DFT results

Cr3MnS6 (#146) by r2SCAN -> calculated density 3.86 g/cm³, cohesive energy (E_coh) 4.11 eV per atom, density of states at the Fermi energy 0.407 per eV per atom
Bi2Ca3Mn2Te2 (#166) by r2SCAN -> calculated density 5.53 g/cm³, decomposition energy ΔEd (compound minus competing phases) 5 meV/atom, cohesive energy (E_coh) 3.51 eV per atom
TiTa4SiC4 (P63mc) by PBE -> calculated density 11.62 g/cm³, decomposition energy ΔEd (compound minus competing phases) 33 meV/atom, cohesive energy (E_coh) 8.02 eV per atom, density of states at the Fermi energy 0.44 per eV per atom
Cl3CsSr (#204) by r2SCAN -> calculated density 3.02 g/cm³, decomposition energy ΔEd (compound minus competing phases) 6 meV/atom, cohesive energy (E_coh) 3.90 eV per atom
CeO6Th2 (#164) by r2SCAN -> calculated density 9.07 g/cm³, decomposition energy ΔEd (compound minus competing phases) 7 meV/atom, cohesive energy (E_coh) 7.68 eV per atom
CaCrF4 (#140) by PBE -> calculated density 3.44 g/cm³, decomposition energy ΔEd (compound minus competing phases) 62 meV/atom, cohesive energy (E_coh) 4.86 eV per atom
LiO3U (#63) by r2SCAN -> calculated density 8.24 g/cm³, decomposition energy ΔEd (compound minus competing phases) 108 meV/atom, cohesive energy (E_coh) 6.19 eV per atom
Cs2Sc2Sn3O10 (C2/m), no spin by r2SCAN -> calculated density 5.68 g/cm³, cohesive energy (E_coh) 5.21 eV per atom